Computed values

HSE run on In3V2F9 (R-3c, #167) finished: calculated least direct gap = 3.35 eV
r²SCAN+rVV10 run on K4PI (Pnma) finished: calculated least direct gap = 0.57 eV, calculated band gap with spin-orbit coupling = 0.57 eV
HSE run on Cs2CoNbS4 (P-1, #2) finished: calculated least direct gap = 2.46 eV
HSE run on Tm2Ru2O7 (Fd-3m, #227) (remark: 4f levels left out) finished: calculated least direct gap = 1.76 eV
HSE run on CaGeIrO5 (C2/c, #15) finished: calculated least direct gap = 1.57 eV
HSE run on PbTcO4F (C2/m) finished: calculated least direct gap = 3.51 eV, calculated band gap with spin-orbit coupling = 3.28 eV, calculated least direct gap with spin-orbit coupling = 3.48 eV
HSE run on Rb3TiF8 (Cmcm, #63) finished: calculated least direct gap = 4.46 eV
HSE run on RbK2In3Br6 (C2/m, #12) finished: calculated least direct gap = 3.39 eV, calculated band gap with spin-orbit coupling = 3.33 eV